First-principles data

Formula, Symmetry, System, Theory, Remark, Result, measured
PbLu2S4, Fd-3m, -, r²SCAN+rVV10, -, net spin moment 0.00 μ_B/atom, -
CsDyZnSe3, Cmcm, -, DFT (r2SCAN), -, optical dielectric constant calculated with r2SCAN 4.96, -
PoTe2, P-3m1, -, r²SCAN+D4, -, net spin moment 0.00 μ_B/atom, -
LiBa2InTe3, Cmce, (001) slab, DFT (r2SCAN), -, surface formation energy 0.21 J/m², -
AgCu2AsSe4, I-42m, -, "a learned potential, on slabs that it relaxed and DFT didn't", -, "average surface energy of the equilibrium crystal shape from slabs relaxed with a machine-learned potential rather than DFT 0.46 J/m²; surface area share of the dominant form in the equilibrium morphology (slabs relaxed by ML potential, not DFT) 58 %; flatness of the Wulff polyhedron based on surface slabs relaxed only with a machine-learned force field 1.16; elongation of the Wulff polyhedron based on surface slabs relaxed by a machine-learned force field instead of DFT 1; Wulff shape sphericity (MLIP-relaxed slabs, no DFT relaxation) 0.93", -
TiB3O6, Pnma, -, DFT (r2SCAN), -, shear modulus G 25 GPa; modulus of elasticity in tension 62 GPa, -
Pt2Si, I4/mmm, -, DFT (r2SCAN), -, enthalpy of formation -0.77 eV/atom, formation enthalpy = -213 kJ/mol (298 K)
Ce2ZrO6, C2/c, -, DFT (r2SCAN), -, shear modulus G 72 GPa; modulus of elasticity in tension 187 GPa, -
HfTi2TaVC5, Cm, -, DFT (r2SCAN), -, bulk elastic modulus 269 GPa, -
ordered Dy5Ge0.5Si4.5O17, Cm, -, DFT (r2SCAN), 4f moments left out, net spin moment 0.00 μ_B/atom, -
Zr4Ta4N11, P-1, -, DFT (r2SCAN), -, volumetric mass density 7.82 g/cm3; cohesive energy per atom 7.02 eV/atom; N(EF) 0.188 per eV per atom, -
AsSe2, C2, -, r²SCAN+rVV10, -, V/N 26.5 A^3/atom, -
Bi4W2TeO15, C2/c, -, r²SCANh, -, enthalpy of formation -1.66 eV/atom, -
Co3Si7, Im-3m, "(411) slab, nonmagnetic calculation", DFT (r2SCAN), -, surface formation energy 1.58 J/m², -
La3AgSb2Te2, Cc, (20-1) surface, r²SCAN+rVV10, may be polar, surface formation energy 0.90 J/m², -
KTbGeSeS3, P2_12_12_1, -, DFT (PBEsol), -, V/N 25.7 A^3/atom, -
Ti6Re2Os3Hg5, P4/mmm, -, r²SCAN+rVV10, -, enthalpy of formation -0.41 eV/atom, -
CaMgHf2N4, R-3m, -, hybrid DFT (HSE06), -, computed energy band gap 1.76 eV, -
LaSI, Pbca, (100) slab, DFT (r2SCAN), -, surface formation energy 0.23 J/m², -
Na5Bi6Te12, R-3m, -, r²SCAN+rVV10, -, V/N 32.5 A^3/atom, -
NaGdCd10O8S4, P1, -, DFT (r2SCAN), -, V/N 18.9 A^3/atom, -
ordered W0.5Mo0.5Te2, P-6m2, -, r²SCAN+rVV10, -, enthalpy of formation -0.20 eV/atom, -
Zr2RhPt7, Cmmm, (010) slab, RPBE, -, RPBE adsorption energy of H -0.34 eV; RPBE adsorption energy of OH 0.63 eV; difference in adsorption energy (H minus OH) calculated with the RPBE functional -0.97 eV, -
WPt2, Immm, (051) surface, DFT (PBEsol), -, surface formation energy 2.81 J/m², -
Mg2Sc4Te7Se, R3m, no spin, r²SCAN+rVV10, -, enthalpy of formation -1.37 eV/atom, -
MgSiB2, P4_2/mmc, (113) slab, DFT (r2SCAN), -, surface formation energy 1.24 J/m², -
Sr4HfIr2TaO12, P-1, (001) slab, DFT (r2SCAN), -, surface formation energy 1.36 J/m², -
Cs3Sc8Th3Se16, R-3m, -, DFT (r2SCAN), -, net spin moment 0.00 μ_B/atom, -
Bi4Ni6O19, I23, "neutral O vacancy, O-rich", DFT (r2SCAN), -, formation energy E_f -0.27 eV, -
ordered K0.5Na0.5AlTeS, C2/c, -, r²SCAN+rVV10, -, V/N 29.0 A^3/atom, -
Al2Cr2Se5, P6_3/mmc, -, r²SCAN+rVV10, -, volumetric mass density 4.54 g/cm3; decomposition energy (negative if stable) 48 meV atom⁻¹; cohesive energy per atom 4.00 eV/atom; N(EF) 0.25 per eV per atom, -
Cs2TiO3, Cmcm, -, r²SCAN+rVV10, -, net spin moment 0.00 μ_B/atom, -